Computed values

formula	symmetry	theory	result
CsNi12Be8CdAs4	Pmmm	r²SCAN	shear elastic modulus 45 GPa; Young's modulus of elasticity 114 GPa
BaLaHf2N4	P4/nmm	r²SCAN	ρ 8.33 g/cm3; atomization energy per atom 6.34 eV per atom; DOS at EF 0.156 per eV per atom
CsBa2LaPt2Zn2C12	P-3m1	r2SCAN+rVV10	magnetic moment per atom 0.00 μ_B/atom
In2Hf4N3	P-3m1	r²SCAN	magnetic moment per atom 0.00 μ_B/atom